DFT results

- amorphous In-Ga oxide (In:Ga = 1:2), O atom (bonded to 2 In and 2 Ga; 3.82 Å from the defect) at an O vacancy holding one H (charge -1; as H on metal; the missing O was bonded to 3 In and 1 Ga; nearest metals Ga at 1.8 Å, In at 2.2 Å, In at 2.4 Å, In at 2.7 Å and Ga at 2.8 Å): HSE06 on r2SCAN geometries (remark: such values missed their lab check; a learned potential made the glass; metals trap two of the electrons, and in HSE06 such forms are almost never as stable as charge +1; includes a lasting rearrangement of the glass) ¹⁷O quadrupole coupling C_Q (eQV_zz/h) -3.17 MHz
- amorphous ternary oxide containing indium and gallium in a mole ratio of 2 to 1, O atom (bonded to 2 In and 1 Ga; 2.47 Å from the defect) at an O vacancy with one H 4.4 Å away (charge +1; as H on metal; the missing O was bonded to 1 In and 2 Ga; the metals nearest to the vacant site are Ga at 2.1 Å, Ga at 2.5 Å, In at 2.7 Å, In at 3.1 Å and Ga at 3.2 Å): LAK on r2SCAN geometries (remark: such values missed their lab check; a learned potential made the glass) ¹⁷O quadrupole coupling C_Q (eQV_zz/h) 4.33 MHz
- amorphous Ga-Zn oxide (Ga:Zn = 1:2), O atom (bonded to 4 Zn; 3.63 Å from the defect) at an O vacancy holding two H (charge +2; as one H on metal and a hydroxyl; the missing O was bonded to 4 Zn; nearest metals Zn at 1.8 Å, Zn at 1.9 Å, Zn at 2.1 Å, Zn at 2.4 Å and Zn at 3.4 Å): LAK on r2SCAN geometries (remark: such values missed their lab check; a learned potential made the glass) ¹⁷O quadrupole coupling C_Q (eQV_zz/h) 2.02 MHz
- amorphous Ga-Zn oxide (Ga:Zn = 2:1), O atom (bonded to 2 Ga and 1 Zn; 3.58 Å from the defect) at interstitial H (charge +1; as a hydroxyl; nearest metals Ga at 2.3 Å, Zn at 2.6 Å, Zn at 2.6 Å, Ga at 3.0 Å and Zn at 3.3 Å): r2SCAN (remark: such values missed their lab check; a learned potential made the glass) ¹⁷O quadrupole coupling C_Q (eQV_zz/h) 4.12 MHz, electric field gradient asymmetry parameter 0.44
- amorphous InGaZnO4 (cooled at 3 K/ps), O atom (bonded to 2 Ga and 1 Zn; 3.25 Å from the defect) at an O vacancy with one H 3.7 Å away (charge -1; as H on metal; the missing O was bonded to 1 In, 1 Ga and 2 Zn; the metals nearest to the vacant site are Ga at 1.2 Å, Ga at 1.7 Å, Ga at 2.8 Å, Zn at 3.0 Å and In at 3.3 Å): LAK on r2SCAN geometries (remark: such values missed their lab check; a learned potential made the glass; it may ionize in a larger cell; metals trap two of the electrons, and in HSE06 such forms are almost never as stable as charge +1) ¹⁷O quadrupole coupling C_Q (eQV_zz/h) 4.75 MHz
- amorphous ternary oxide containing indium and gallium in a mole ratio of 1 to 5, O atom (bonded to 1 In and 2 Ga; to 2 In and 2 Ga without the defect; 3.29 Å from the defect) at interstitial H (charge -1; as a hydroxyl; nearest metals Ga at 2.3 Å, Ga at 2.7 Å, Ga at 2.7 Å, Ga at 2.7 Å and In at 2.8 Å): HSE06 on r2SCAN geometries (remark: such values missed their lab check; a learned potential made the glass; metals trap two of the electrons, and in HSE06 such forms are almost never as stable as charge +1; includes a lasting rearrangement of the glass) ¹⁷O quadrupole coupling C_Q (eQV_zz/h) 2.83 MHz
- amorphous oxide with a metal composition of In:Ga:Zn = 3:2:1, O atom (bonded to 4 In; 3.36 Å from the defect) at interstitial H (charge +1; as a hydroxyl; nearest metals In at 2.5 Å, In at 2.5 Å, In at 2.6 Å, In at 3.1 Å and Ga at 3.3 Å): HSE06 on r2SCAN geometries (remark: such values missed their lab check; a learned potential made the glass) ¹⁷O quadrupole coupling C_Q (eQV_zz/h) 2.31 MHz
- amorphous oxide with a metal composition of In:Ga:Zn = 1:4:1, O atom (bonded to 1 In and 2 Ga; 3.33 Å from the defect) at interstitial H (charge +1; as a hydroxyl; nearest metals Zn at 2.5 Å, Ga at 2.6 Å, In at 2.6 Å, Ga at 2.8 Å and Ga at 2.8 Å): r2SCAN (remark: such values missed their lab check; a learned potential made the glass; includes a lasting rearrangement of the glass) ¹⁷O quadrupole coupling C_Q (eQV_zz/h) 4.74 MHz, electric field gradient asymmetry parameter 0.41